rocksalt hafnium(III) nitride (space group Fm-3m, no. 225), fluorine-for-nitrogen substitution, 1 out of 16 by r2SCAN meta-GGA -> substitution energy 1.39 eV
Ca4Te3Se (space group Pm-3m, no. 221), sulfur-for-selenium substitution, 1 out of 4 by DFT (PBEsol) -> substitution energy 0.02 eV
CoNi3Si8 (space group Pmmm, no. 47), iron-for-nickel substitution (site 1 of 2), 1 out of 6 by PET-OMat-S (machine-learned potential) -> substitution energy -0.15 eV
IrPtSi2 (space group P2_1/m, no. 11), indium-for-silicon substitution (6-fold site), 1 out of 16 by SevenNet-0 (machine-learned potential) -> substitution energy 0.68 eV
LiF2H (space group R-3m, no. 166), sulfur-for-fluorine substitution, 1 out of 16 by SevenNet-0 (machine-learned potential) -> substitution energy 5.22 eV
dilithium oxide (Li2O) (space group Fm-3m, no. 225), sodium-for-lithium substitution, 1 out of 16 by DFT (PBEsol) -> substitution energy 1.80 eV
MgZnGe2O6 (space group R3, no. 146), hydrogen-for-oxygen substitution (3-fold site), 1 out of 24 by PW91 (remark: doubtful: it includes the strain energy of another functional's geometry) -> substitution energy 4.86 eV
Ge3Si3N8 (space group R3), B substituting for Si, 1 in 6 by DFT (PBE) -> substitution energy 2.72 eV